First-principles data

| crystal | system | method | Sn 5p character of the excess-electron orbital in the rearranged anion [%] | O 2p character of the excess-electron orbital in the rearranged anion [%] | square root of the mean-square radius of the rearranged anion's excess-electron orbital [Å] |
|---|---|---|---|---|---|
| gaseous SnF(dmamp) | name: (1-dimethylamino-2-methyl-2-propoxo)fluorotin | ωB97M-V//ωB97X-D3(BJ) | 89 | 4 | 2.2 |